Computed values

## monoclinic Ta5WN3 [Cm]
r2SCAN meta-GGA results
volume: 13.1 Å³ per atom

## InBr (indium(I) bromide), two-dimensional structure
HSE06@PBE results
IP: 5.55 eV